TPSS predicts that cubic BaFeO3 [Pm-3m] (+1.2% uniaxial strain along [001]) has a computed Eg of 0.0 eV. r²SCAN+rVV10 predicts that C16Co3CrNO14 [P21/m, No. 11] (under 4 GPa pressure) has a lattice parameter a of 8.145 Å, a cell length b of 9.821 Å, a c lattice constant of 10.91 Å, a density of 2.507 g/cm³, an average nearest-neighbor distance ⟨dNN⟩ of 1.221 Å and a minimum distance from Co to its nearest neighbors of 1.739 Å. GGA-PBEsol predicts that intermetallic Ag12CuIn3 [P4/mmm, No. 123] (uniaxial [110] strain of +2.4%) has an electronic density of states near the Fermi level (within about 0.4 eV) of 0.279 states/eV per atom and a σ (uniaxial, tension positive) of 1.847 GPa. HSE predicts that In3AlN2P2 [Pmm2, No. 25] (remark: doubtful: it includes the strain energy of another functional's geometry) has an E_form of -0.2 eV atom⁻¹. HISS predicts that intermetallic MnRhNiAl [Pmmm, No. 47] (remark: doubtful: it relaxed to a cell whose proportions differ from the given one's by over 8%) has a computed Eg of 0.0 eV. r²SCAN predicts that ruthenium silver fluoride (RuAgF6) [P-31c, No. 163] has a V/N of 15 Å³ per atom. rSCAN predicts that SbAlAs2 [P3m1, No. 156] has a V/N of 29 Å³ per atom. vdW-DF3-opt1 predicts that intermetallic Ti3Re8Al [P3m1, No. 156] has a computed Eg of 0.0 eV.